Simulation summary

* Ti₂NbV (space group #216): r²SCAN net magnetic moment μ 0.06 μB/atom
* NaCo2Mo2O10H3 (space group C2/m): r2SCAN+U net magnetic moment μ 0.00 μB/atom